First-principles data

[r2SCAN+rVV10] (2×1)-reconstructed Si(100) surface with each dimer capped by one NH2 and one H and all NH2 on the same side of the row, band of the scissor of NH2 bonded to Hf and Si (one mode per cell) at the reacting site after the step N-H* + HfCl4 → N-HfCl3* + HCl, computational cell 1.2 nm² in area (remark: the product may have lower forms): harmonic frequency ω = 1537 1/cm, harmonic band position after H → D exchange = 1130 1/cm
[rev-vdW-DF2] α-cristobalite SiO2(101) with 4.9 OCH3 per nm², band of the antisymmetric deformation of CH3 bonded to O (mixed with the umbrella of CH3 bonded to O; 16 modes per cell), 1.6 nm² cell (remark: such values missed their lab check in r2SCAN+rVV10): intensity-weighted average harmonic wavenumber = 1444 1/cm